## GaP, Pt_Ga, charge +1, spin 1, about Cs symmetry, nucleus: P with 4 Ga at 2.36 to 2.37 Å, 5.93 Å from the atom with the most spin, mean of 3 alike
DD-PBE0 on HSE06 geometries results
remark: the ground state is unsure; the isotropic part lacks core polarization
³¹P isotropic hyperfine interaction a_iso: 20.6 MHz
dipolar ³¹P hyperfine coupling T (A∥ = A_iso + 2T): 4.78 MHz

## InP, Cd_In-Cd_In complex, charge -1, spin 1/2, about C2v symmetry, nucleus: P with 3 In at 2.54 to 2.55 Å and 1 Cd at 2.58 Å, 4.14 Å from the atom with the most spin, mean of 2 alike
PBEsol on HSE06 geometries results
remark: probably depends on the cell's size; the isotropic part lacks core polarization; in a test radical the isotropic part was over 25% off the all-electron value
³¹P isotropic hyperfine interaction a_iso: 38.3 MHz
dipolar ³¹P hyperfine coupling T (A∥ = A_iso + 2T): 27.3 MHz

## HfSiO4 (I4_1/amd), P_Si-La_Hf complex, charge +1, spin 1/2, about C2v symmetry, nucleus: P with 4 O at 1.53 to 1.54 Å, part of the defect, 5.31 Å from the atom with the most spin
HSE06 results
remark: the isotropic part lacks core polarization
³¹P isotropic hyperfine interaction a_iso: -0.11 MHz
dipolar ³¹P hyperfine coupling T (A∥ = A_iso + 2T): -0.18 MHz